First-principles data

Formula & Case & Theory & Remark & Δμz of the cell on adsorption, with z along the outward normal and positive meaning positive end outward [e Å] & Zero-point energy correction to the adsorption energy [eV] & Entropy change upon adsorption within the harmonic approximation, T = 250 °C, p = 1 bar [J/(mol K)] \\
\hline
amorphous SiO2 with 4.1 OH per nm² & bis(cyclopentadienyl)dimethylhafnium adsorbed, 1.45 nm² cell & r²SCAN+rVV10 & one patch of a glass that a learned potential made; the slab has a lower form & 0.20 & 0.05 & -197 \\
a-Si3N4 slab terminated by NH2 (4.3 nm⁻²) and NH (4.3 nm⁻²) & benzotriazole adsorbed, 1.16 nm² cell & r²SCAN+rVV10 & one patch of a glass that a learned potential made; the slab has a lower form & -0.10 & 0.03 & -173 \\
amorphous Al2O3 with 7.2 F per nm² & aniline adsorbed, 1.11 nm² cell & r²SCAN+rVV10 & includes a rearrangement of the surface; one patch of a glass that a learned potential made; the slab has a lower form & 0.45 & 0.10 & -193 \\